Formula & Space group & Theory & Calculated widest band gap in the vicinity of the Fermi level [eV] & Calculated energy gap between occupied and unoccupied states [eV] \\
\hline
Li3NbO4 & I-43m & DD-r2SCANH & 6.582 & 6.582 \\